Calculations on a C atom (bonded to H and 2 C, and to 3 Mo of the surface; one of 2 alike) of intact adsorbed Mo(C6H6)2 on bare Mo(110) (coverage 0.89 per nm²) with PBEsol ΔSCF on r²SCAN+rVV10 geometries (remark: not checked against measurements; partly dissociated, with a bond stretched by over 18%) yield a core-level C 1s binding-energy shift (relative to C bonded to H, 2 C and Mo in gaseous Mo(C6H6)2, after adding the adsorbate-free surface's work function) of -0.74 eV.